{"compound": "CuHP2O6", "space_group": "C2/c", "method": "r2SCAN+rVV10", "E_exfol [meV Å⁻²]": 19.9, "per-atom exfoliation energy [meV/atom]": 46, "ionisation energy I of the free-standing layer [eV]": 6.04, "depth of the monolayer conduction band minimum below the vacuum level [eV]": 3.12}
{"compound": "Cs2CrH4F10", "space_group": "P2_1/c", "system": "(001) slab, half a plane of F termination above H, half a plane of F and Cs", "method": "r2SCAN+U", "E_surf [J/m²]": 0.17}